When Si-doped GaN (P63mc, 6.25% of N sites substituted, 2.7×10²¹ cm⁻³) (neutral dopants in a periodic supercell, undoped r2SCAN lattice parameters, without SOC) is calculated with r2SCAN (remark: not checked against measurements; the valence band edge is ill-defined), the calculated mean energy of the lowest minority-spin impurity band in the gap (above the valence band edge) is 0.21 eV, the calculated bottom of the lowest minority-spin impurity band in the gap (above the valence band edge) is -0.40 eV, the calculated top of the lowest minority-spin impurity band in the gap (above the valence band edge) is 0.66 eV, the occupancy of the lowest minority-spin impurity band in the band gap is 100 %, the share on Si of the lowest minority-spin impurity band in the gap is 21 % and the share of the lowest minority-spin intragap impurity band carried by the host atoms adjacent to the Si dopant is 34 %.